First-principles data

| Formula | Symmetry | System | Functional | Remark | Result |
|---|---|---|---|---|---|
| amorphous In-Ga-Zn-O (In:Ga:Zn = 3:1:1) | - | In atom (neighbours O at 2.07, 2.07, 2.11, 2.16 and 2.23 Å; nearest metal In at 3.21 Å; 4.39 Å from the defect) at an O vacancy holding one H (charge 0; as H on metal; the missing O was bonded to 3 In and 1 Ga; nearest metals Ga at 1.6 Å, In at 2.3 Å, In at 2.5 Å, In at 3.6 Å and Ga at 3.8 Å) | LAK on r2SCAN geometries | not checked against measurements; a learned potential made the glass; it may ionize in a larger cell; the isotropic part lacks core polarization; this form is never the stable one in HSE06 | isotropic part of the ¹¹⁵In hyperfine tensor 117 MHz; ¹¹⁵In hyperfine interaction along the principal axis of weakest coupling 115 MHz; ¹¹⁵In hyperfine interaction along the principal axis of second-strongest coupling 116 MHz; largest-magnitude principal value of the ¹¹⁵In hyperfine tensor 121 MHz |
| ordered Hf0.5Zr0.5O2 | No. 7 | gallium on the hafnium site (Ga_Hf), polar orthorhombic phase, Hf and Zr in alternate (001) planes, charge +1, spin 1, about C1 symmetry, nucleus: Hf with 7 O at 2.02 to 2.23 Å, 3.76 Å from the atom with the most spin | PBEsol on HSE06 geometries | a lower, rearranged state exists; the isotropic part lacks core polarization | ¹⁷⁷Hf Fermi contact hyperfine interaction -10.2 MHz; ¹⁷⁷Hf anisotropic hyperfine parameter b (A∥ = a + 2b) -0.20 MHz |
| w-AlN:La with La at 8.33% of cation sites | - | (0001) film with εxx = εyy = 0% in the film plane, one Al44La4N48 SQS supercell, all dipoles reversed together via the layered hexagonal structure | r2SCAN+rVV10 | this method missed its lab check; real films switch at far lower fields | homogeneous-switching coercive field from the path's steepest slope, forward 37.4 MV/cm; backward intrinsic coercive field (maximum-slope estimate from the switching path) 36.8 MV/cm |
| amorphous InGaZnO4 (cooled at 270 K/ps) | - | O atom (bonded to 1 In, 1 Ga and 1 Zn; 2.85 Å from the defect) at an O vacancy holding one H (charge +1; as H on metal; the missing O was bonded to 1 In, 1 Ga and 2 Zn; nearest metals Ga at 1.9 Å, Zn at 2.4 Å, Zn at 2.5 Å, In at 2.8 Å and Ga at 3.3 Å) | HSE06 on r2SCAN geometries | such values missed their lab check; a learned potential made the glass | ¹⁷O C_Q 5.38 MHz |
| monoclinic (P21/c) HfO2 | - | clamped to the polar phase's (111) plane at +2% biaxial strain, in its own lowest orientation | r2SCAN+rVV10 | not checked against measurements | average low-frequency dielectric constant at constant strain 18.4; static relative permittivity perpendicular to the film plane, strain held fixed, long axis inclined about 55° and twofold axis about 55° to the normal, the normal within the obtuse monoclinic angle 19.2; mean high-frequency relative permittivity 4.72; smallest principal static relative permittivity, strain-clamped 15.3; intermediate principal static dielectric constant (strain-clamped) 19.4; largest eigenvalue of the static dielectric tensor at fixed strain 20.3 |
| 0.25 ML O(hcp)/Ru(0001)-(2×2) | - | C atom (in C2H6N; bonded to 3 H and N; one of 2 alike) of reacted Sn(NMe2)4 (split into C6H18N3Sn (on Ru) and C2H6N (on Ru)), adsorption density 0.99 nm⁻² | r2SCAN ΔSCF on r2SCAN+rVV10 geometries | not checked against measurements; other products may be lower | C 1s core-level shift (CLS) from C bonded to 3 H and one N in the isolated Sn(NMe2)4 molecule, aligned to the vacuum level by adding the adsorbate-free slab's work function -1.03 eV; initial-state contribution to the C 1s core-level shift relative to C bonded to 3 H and N in gas-phase Sn(NMe2)4, after adding the work function of the adsorbate-free surface 1.33 eV; final-state (screening) part of the C 1s shift (relative to C bonded to 3 H and N in gaseous Sn(NMe2)4, after adding the adsorbate-free surface's work function) -2.36 eV |
| NiSi | No. 62 | F bound to the Ni vacancy, F in 2-fold Si coordination | r2SCAN | - | F Bader charge -0.99 e; V_Bader(F) 9.6 Å3 |
| bare beta-Ga2O3(010) | - | ligand transfer O* + SiF4 → O-SiF3* + F*, which hands F to a top Ga atom (originally bonded to 3 O), in-plane supercell area: 1.37 nm2 | r2SCAN+rVV10 | not checked against measurements; a higher saddle may lie on the way; the saddle covers only a later part of the step; the saddle covers only part of the step; the surface is metastable, as it has a lower form | reverse barrier 0.23 eV |
| the reaction CO* → C* + O* on Al-terminated θ-CuAl2(001) precovered with 10.9 O per nm² | - | 1.46 nm² cell | harmonic transition-state theory on r2SCAN+rVV10//rev-vdW-DF2 | the same calculation in rev-vdW-DF2 missed its lab check on clean surfaces' barriers; the surface itself rearranges; the layer rearranges into a higher form than its reference, and a lower one may exist; the layer has a lower arrangement that the search missed; the saddle has no imaginary mode on a rigid slab; may include a further rebuilding of the surface; the saddle is mainly another motion than the bond's breaking | log10 of the reverse rate constant in s⁻¹ at 300 °C, per site at unit coverages -17.7 |
| gas-phase reaction Rh(EtCp)(cod) → Rh(cyclo[C(CH2)CHCHCHCH])(cod) + CH3 | - | cod: 1,5-cyclooctadiene | PBE0-D3(BJ) | not checked against measurements | enthalpy change for the reaction at 298 K 321.1 kJ mol⁻¹; entropy of reaction at 298 K and 1 bar 172 J/(mol K) |
| TiSi2 | No. 70 | random distribution of interstitial hydrogen, N_defects/N_sites = 2.9/100, static ions, directional average | PBEsol + Kubo-Greenwood | not checked against measurements; the extrapolation to zero broadening is over 20% unsure; may be somewhat high, as the method gives the perfect crystal a resistivity too | ρ0 4.2 μΩ cm; specific residual resistivity of the defects ρ0/c 1.5 μΩ cm per % of sites |
| SiO2(0001) (α-quartz, 9.7 geminal SiOH/nm²) | - | etch step (*O)2SiF2 + COF2(g) → (*O)SiF3 + *OCOF (COF2 breaking the Si-O back bond), lateral cell size: 1.44 nm² | rev-vdW-DF2//r2SCAN+rVV10 | r2SCAN+rVV10 missed its lab check on barriers | energy barrier from the adsorbed reactants to the transition state 2.63 eV; transition-state energy relative to the separated reactants 2.28 eV; reverse barrier 1.48 eV; overall Ea (max. rise from any state to a later state) 2.63 eV |
| P63mc phase of ZnO incorporating 2.6×10²¹ Ti atoms per cm³ in place of 6.25% of its Zn atoms | - | neutral dopants in a periodic supercell, undoped r2SCAN lattice parameters, without SOC | TASK on r2SCAN geometries | not checked against measurements; the band is ill-defined, so it's taken as rigid; dopant states pin the Fermi level, so the carrier count is an estimate | EF − E_CBM 1.523 eV |
| F_ad on free-standing ML GaS | - | - | HSE06 | - | lowest-energy charge state for a mid-gap Fermi level 0.00 e; maximum stable charge state 1 e; q_min (stable charge states) -1 e |
| reaction Me-amd* + HI* → HMe-amd* + I* on Ir(111) | - | HMe-amd: N,N'-dimethylacetamidine, Me-amd: N,N'-dimethylacetamidinate | r2SCAN+rVV10//rev-vdW-DF2 | not checked against measurements | surface reaction energy ΔE, each adsorbate in its own cell -1.85 eV |
| clean Mo(110) surface | - | reaction MoCl5 → MoCl5* (between the inhibitors) at a full inhibitor layer of butanal (bound by butanal → C4H7O* + ½ H2; 5.9 per nm²), less one molecule per cell,, 1.54 nm² surface unit cell, gas-phase pressure of 10 Pa | transition-state theory on r2SCAN+rVV10 | not checked against measurements; each molecule is taken to wait as the bound ion; from a constrained structure, not a true saddle; the adsorbed precursor is ionized, so this holds only at about one per cell; the inhibitors move aside, over an unknown barrier; the top may be a constrained point on the way into the layer; with estimated vibrations | log10 of the frequency factor for reaction of the adsorbed molecule in s⁻¹ at 400 °C 12.2; common logarithm of the forward reaction rate coefficient (per second, from the adsorbed state) at 400 °C 8.4 |
| gas-phase ion-pair formation e⁻ + Cu(hfac)(vtms) → Cu(vtms)⁺ (rearranged) + hfac⁻ + e⁻ | - | hfac: hexafluoroacetylacetonato, vtms: vinyltrimethylsilane | ωB97M-V//ωB97X-D3(BJ) | not checked against measurements | 0 K thermochemical limit for the reaction 6.47 eV |
| amorphous In-Ga-Zn-O (In:Ga:Zn = 3:1:2) | - | In atom (neighbours O at 2.05, 2.09, 2.12, 2.32, 2.38 and 2.48 Å; nearest metal Zn at 3.13 Å; 4.02 Å from the defect) at an O vacancy (charge +1; the missing O was bonded to 1 In, 1 Ga and 2 Zn; nearest metals Ga at 1.8 Å, In at 2.0 Å, Zn at 2.6 Å, Zn at 2.8 Å and Zn at 2.9 Å) | LAK on r2SCAN geometries | a learned potential made the glass; the structure isn't a minimum in HSE06; this form is never the stable one in HSE06 | s-orbital spin population in the atom's PAW sphere 0.003 electrons; p component of the local spin magnetization in the PAW sphere 0.003 electrons; atomic d spin population ρd within the PAW radius 0.002 electrons |
| CH3Cl adsorbed on the Si-terminated TaSi2(10-12) surface | - | - | optB88-vdW//rev-vdW-DF2 | the same calculation in rev-vdW-DF2 missed its lab check | adsorption energy, with more negative values meaning stronger binding -0.37 eV; E_form (ref. CH4(g), HCl(g), H2(g)) 0.46 eV |
| on Rh(211), the step Rh(cyclo-C(CH2)CHCHCHCH)(a) → Rh(a) + cyclo-C(CH2)CHCHCHCH(a) | - | - | RPBE//rev-vdW-DF2 | - | energy barrier for the surface reaction from the adsorbed initial state 0.51 eV |
| V_O plus 2 N replacing 2 neighboring O, near the a-Al2O3/a-InGaZnO4 heterointerface | - | 6.4 Å from interface 1 on the amorphous InGaZnO4 side | HSE06 | one site in one model; a metastable level; the glass itself may hold the carrier; includes a wider rearrangement of the stack; an unsure charge correction; this method missed its lab check | thermodynamic charge-state transition energy (+3/+2) measured from the valence band top of amorphous InGaZnO4 2.18 eV |
| h-BN-like Al0.67Sc0.33N with 16.7% La substitution on the cation sublattice, layers constrained to be planar | - | zero pressure, one Al24Sc16La8N48 SQS | r2SCAN+rVV10 | - | ECN(Al) 3.9; mean bond distance of Al to its bonded neighbours 1.956 Å; ECN(Sc) 4.7; mean bond distance of Sc to its bonded neighbours 2.147 Å; ECN(La) 4.8; mean bond distance of La to its bonded neighbours 2.404 Å |
| gaseous CuCl(NH2) | - | name: amidochlorocopper | B2GP-PLYP-D3(BJ)//ωB97X-D3(BJ) | not checked against measurements; the double hybrid and the other functionals disagree | first adiabatic ionization energy (cation relaxes to a rearranged structure) 8.35 eV; VEA 3.49 eV; adiabatic electron affinity Eea 3.58 eV |
| bond scission of adsorbed Al(C2H5)(CH3) that gives Al(C2H5)* and CH3* on the Al-terminated (110) surface of Al3Ta | - | - | harmonic transition-state theory on rev-vdW-DF2 | this method missed its lab check on barriers; the saddle has no imaginary mode on a rigid slab | log10 of the rate constant of the forward reaction in s⁻¹ at 200 °C 8.1; log10 of the rate constant of the forward reaction in s⁻¹ at 300 °C 8.7; log10 of the rate constant of the forward reaction in s⁻¹ at 400 °C 9.2; log10 of the reverse rate constant in s⁻¹ at 300 °C, per site at unit coverages 10.6 |
| the gas-phase reaction Zn(nPr)Cl → ZnHCl + propene | - | - | transition-state theory on ωB97M(2)//PBE0-D3(BJ) | not checked against measurements | log10 k_uni (s⁻¹) in the high-pressure limit at 200 °C -10.3; log10 k_uni (s⁻¹) in the high-pressure limit at 300 °C -6.2; log10 k_uni (s⁻¹) in the high-pressure limit at 400 °C -3.3 |
| gaseous WH2F2 | - | name: difluorodihydridotungsten | ωB97M-V//ωB97X-D3(BJ) | a ground state's spin is unsure | W 5d character of the orbital vacated on vertical ionization 81 %; F 2p character of the orbital vacated on vertical ionization 16 %; RMS radius of the orbital vacated by vertical ionization 1.2 Å |
| diamond (C) | - | interstitial hafnium (Hf_i), lowest-energy structure on the migration pathway | HSE06 | a rival form or path lies close; the same calculation in r2SCAN missed its lab check | lowest eigenvalue of the elastic dipole tensor in charge state 0 (positive for lattice expansion) 31.4 eV; P2 (q = 0), elastic dipole tensor eigenvalue with P1 ≤ P2 ≤ P3 (positive for expansion) 87.9 eV; highest principal component of the elastic dipole tensor, P_max (charge state 0, positive for expansion of the host) 110.6 eV |
| GaN | No. 186 | As replacing N at an edge-type threading dislocation with an a-type Burgers vector, Burgers vector 1/3⟨11-20⟩, line along [0001], glide plane (1-100), core structure: 5/7 ring, one defect per 10.4 Å of line | r2SCAN | this method missed its lab check in Si | defect–dislocation interaction energy, attraction counted as positive, Fermi energy 1.14 eV above the valence band edge 3.04 eV; defect–dislocation interaction energy, attraction counted as positive, Fermi energy 1.99 eV above the valence band edge 2.63 eV |
| Zn17Y2 | No. 166 | r2SCAN-relaxed structure | PBEsol | - | average Fermi velocity 7.36 ×10⁵ m/s |
| NH2- and NH-covered beta-phase Si3N4(0001) (6.0 and 6.0 per nm², respectively) | - | C atom (in C9H24HfN3; bonded to 3 H and C; one of 3 alike) of the adsorbed product of the step N-H* + Hf(NEtMe)4 → N-Hf(NEtMe)3* + HNEtMe, adsorption density 0.67 nm⁻² | r2SCAN ΔSCF on r2SCAN+rVV10 geometries | not checked against measurements; the product may have lower forms | shift in C 1s binding energy from that of C bonded to 3 H and another C in tetrakis(ethylmethylamino)hafnium vapour -1.40 eV; initial-state part of the C 1s shift (relative to C bonded to 3 H and C in gaseous Hf(NEtMe)4) -0.56 eV; final-state (screening) part of the C 1s shift (relative to C bonded to 3 H and C in gaseous Hf(NEtMe)4) -0.84 eV |
| trigonal NbLiO3 | - | tin on the lithium site (Sn_Li) | r2SCAN | - | tin Bader net charge at a total defect charge of +3 2.58 e; tin Bader net charge at a total defect charge of +1 1.58 e |
| Cl* + H2O* → OH* + HCl* on Si-terminated NbSi2(10-12) | - | - | RPBE//rev-vdW-DF2 | not checked against measurements | surface reaction energy ΔE, each adsorbate in its own cell 0.32 eV |